First-principles data

Crystal & Symmetry & Case & Method & Remark & Result \\
\hline
Sr$_{5}$Sn$_{2}$P$_{6}$ & Pbam, #55 & - & r2SCAN+rVV10 & - & lattice thermal conductivity in its best direction at 300 K by the Boltzmann equation in r2SCAN 4.65 W/(m K) \\
Cd$_{2}$PI & I-42d, #122 & - & r2SCAN's bands fitted to HSE06's (with spin-orbit coupling) & - & band gap of the bands used, in HSE06 with spin-orbit coupling 1.86 eV \\
CaGeO3 wollastonite & P-1 & - & HSE06 & - & calculated band gap 5.43 eV \\
hexagonal Pd2Ge & P-62m & - & r2SCAN & - & resistivity at 300 K of a square wire 8 nm wide in r2SCAN 29.6 μΩ cm \\
(11-20)-oriented ordered Cd$_{0.2}$Zn$_{0.8}$O surface & P3m1, #156 & - & r2SCAN & - & ionization potential 5.85 eV \\
Ti$_{2}$SnN & P6$_{3}$/mmc, #194 & - & r2SCAN & - & volume 14.5 Å³ per atom \\
Pb$_{3}$Sn & P-4m2, #115 & - & r2SCAN+rVV10 & - & net magnetic moment 0.00 μB per atom \\
Tb2Fe14Ga3C2 & C2/m & - & r2SCAN & - & shear modulus 69 GPa; Young's modulus 176 GPa \\
K$_{2}$SrCdP$_{2}$ & Pmc2$_{1}$, #26 & - & r2SCAN & - & shear modulus 20 GPa; Young's modulus 50 GPa \\
LaMnGaO$_{5}$ & Pbam, #55 & - & r2SCAN+U & - & density 6.00 g/cm³; energy above competing phases -24 meV/atom \\
Hf2CS MAX phase & P63/mmc & - & isotropic Eliashberg theory in r2SCAN & - & superconducting temperature by isotropic Eliashberg theory 0.0 K \\
PbBPO5 & P3121 & - & r2SCANh & - & calculated band gap 5.90 eV \\
BiNiO(AsO$_{4}$) & P-1, #2 & - & r2SCAN+U & - & density 6.71 g/cm³; energy above competing phases -12 meV/atom \\
Ti2TcIn & P4/mmm & - & anisotropic Eliashberg theory in r2SCAN & - & superconducting temperature by anisotropic Eliashberg theory in r2SCAN, with any correction for spin-orbit coupling 0.0 K \\
KAgSe & P4/nmm, #129 & - & r2SCAN+rVV10 & - & net magnetic moment 0.00 μB per atom \\
alpha-Bi$_{2}$O$_{3}$ & P2$_{1}$/c, #14 & - & the Bethe-Salpeter equation for an X-ray absorption spectrum (on r2SCAN's bands) & at one of O's 3 sites & cross-section at the first peak of the O K edge by the Bethe-Salpeter equation 2.12 Mb \\
In2GeSe & I-42d & - & G0W0 from r2SCAN & - & calculated excess of the least direct gap over the band gap by G0W0, before the exciton 0.00 eV \\
Al$_{2}$HfF$_{6}$ & P-3m1, #164 & - & HSE06+D3 & - & highest vibration at Γ, without the longitudinal shift, in HSE06 656 cm⁻¹ \\
Ba2TmCu3O7 & Pmmm & - & r2SCAN & - & volume 13.1 Å³ per atom \\
Tb3Sb5O12 & I-43m & - & Meep, on r2SCAN with the gap of HSE06 & - & wire-grid extinction ratio at 193 nm 30.1 dB; wire-grid transmittance at 193 nm 30 % \\
Cs$_{2}$Mg$_{2}$Te$_{3}$ & C2/m, #12 & - & ensemble Monte Carlo (on r2SCAN's valleys corrected by HSE06) & - & drift velocity of electrons at 100 kV/cm 0.83 10⁷ cm/s \\
K2PdP2 & Cmcm & - & ensemble Monte Carlo (on r2SCAN's valleys corrected by HSE06) & still rising where the simulation ends & maximum drift velocity of electrons 0.43 10⁷ cm/s \\
MgCd$_{2}$Se$_{2}$S & Cmc2$_{1}$, #36 & - & r2SCAN & - & largest coupling of a longitudinal thickness vibration 2.0 %; largest longitudinal piezoelectric strain coefficient 7.9 pC/N; largest longitudinal piezoelectric stress coefficient 0.37 C/m²; largest transverse coefficient e31,f of a clamped film 0.34 C/m²; largest longitudinal piezoelectric voltage coefficient 94.9 mV m/N; largest harvesting figure e31,f²/ε 1.4 GPa \\
Cu$_{2}$CdGeTeS$_{3}$ & Cm, #8 & - & HSE06 & - & calculated band gap 1.26 eV \\
Ba5In4Sb6 & Pmmn & - & r2SCAN, of the electrons alone, at long wavelengths & - & birefringence 0.147; refractive index 3.498 \\
Mg$_{2}$MnNb$_{2}$O$_{8}$ & C2/c, #15 & - & r2SCAN+U, with HSE06's ε∞ & - & static dielectric constant 15.8 \\
FeAl$_{3}$Si$_{2}$ & I4cm, #108 & - & r2SCAN & - & formation energy -0.13 eV per atom \\
NaSr$_{7}$ & Fm-3m, #225 & - & r2SCAN & - & volume 54.9 Å³ per atom \\
YF$_{3}$ & P-3c1, #165 & - & Boltzmann equation in r2SCAN & - & share of the lattice thermal conductivity that is tunnelling between modes at 300 K by the Boltzmann equation in r2SCAN 43.07 %; ratio of the lattice thermal conductivity in r2SCAN at 300 K in the best direction to that in the worst 1; lattice thermal conductivity in r2SCAN at 300 K in the worst direction 2.03 W/(m K); mean width of the phonons, as a share of their frequency, in r2SCAN at 300 K 6.5 %; mean lattice thermal conductivity at 300 K by the Boltzmann equation in r2SCAN 2.03 W/(m K) \\
Ba$_{2}$(CN$_{2}$)F$_{2}$ & Cmce, #64 & temperature: 300 & Boltzmann equation in r2SCAN & - & mean lattice thermal conductivity at 300 K by the Boltzmann equation in r2SCAN 2.53 W/(m K); lattice thermal conductivity in its worst direction at 300 K by the Boltzmann equation in r2SCAN 1.92 W/(m K); ratio of the best direction's lattice thermal conductivity to the worst's at 300 K by the Boltzmann equation in r2SCAN 1.49; mean width of the phonons, as a share of their frequency, at 300 K by the Boltzmann equation in r2SCAN 5.63 %; share of the lattice thermal conductivity that is tunnelling between modes at 300 K by the Boltzmann equation in r2SCAN 10.52 % \\
In$_{4}$PS$_{3}$ & I4/mmm, #139 & - & r2SCAN & - & spread of the superconducting gap over the Fermi surface in r2SCAN, with any correction for spin-orbit coupling 51 %; London penetration depth without defects in r2SCAN, with any correction for spin-orbit coupling 46 nm; coherence length without defects in r2SCAN, with any correction for spin-orbit coupling 65 nm; product of λ and the phonons' mean square energy in r2SCAN, with any correction for spin-orbit coupling 283 meV²; logarithmic mean energy of the phonons that couple in r2SCAN, with any correction for spin-orbit coupling 14.6 meV; depairing current density without defects 74.5 MA/cm² \\
(001)-oriented TiGaAl$_{2}$ surface & I4/mmm, #139 & - & r2SCAN & - & surface energy 1.76 J/m² \\